Calculations on the point defect Sb_Si (site 4 of 7) in Si7C3 in Cm (1-in-21 replacement) with GFN1-xTB (tight binding) yield a density of states N(E) averaged over approximately E_F ± 0.4 eV of 0.141 states/eV per atom. Calculations on the (110) surface plane of TiFe2Rh in F-43m (film 8.3 angstroms in thickness) with WC (remark: doubtful) yield a work function φ of 4.6 eV. With r2SCAN+D4, we obtain for the (0001) surface of La2O3 in R-3c (5.1 Å film) an IP of 3.5 eV. With mBEEF, we obtain for IrCu in Fddd a cell volume per atom of 13 Å^3/atom. Calculations on a freestanding sheet of ZrPt2Se5Te in Cm (3-layer) with r2SCAN+D3(BJ) (remark: doubtful) yield an electron effective mass of 0.81 mₑ. With PBEsol+DMFT, we obtain for Ta substituting for Sn in L12 Ni3Sn in Pm-3m (1 in 8) a largest long-lived d-shell local moment in the paramagnetic state of 0.061 μB and a largest instantaneous d-electron local moment of 0.993 μB. Calculations on the point defect Cu_Li in LiPd2 in Fd-3m (1-in-8 replacement) with MS-PBEl (remark: doubtful: it includes the strain energy of another functional's geometry) yield an energy of substitution of 1.6 eV. With r2SCAN, we obtain for the (10-10) surface plane of Hf2TiAl3 in P63/mmc (film 13.9 angstroms in thickness) a density of states N(E) averaged over approximately E_F ± 0.2 eV of 0.901 states/eV per atom. With HSE06, we obtain for Se substituting for S (site 4 of 4) in Cd3S2Te in Cm (1 in 12) a theoretical max. energy gap near E_F of 1.467 eV and a theoretical HOMO-LUMO gap of 1.467 eV. With PBEsol, we obtain for TiTa2Se4 in C2/m a magnetic moment of 0.2 μ_B/atom. Calculations on a freestanding sheet of SnPt3S4Se4 in Cm (2-layer) with r2SCAN+D3(BJ) yield a cleaving energy of 0.4 J m⁻². Calculations on the point defect Sn_Sb (site 2 of 2) in Y5ScSb6 in C2/m (1-in-18 replacement) with BLYP (remark: doubtful: it includes the strain energy of another functional's geometry) yield an energy of substitution of 1.4 eV.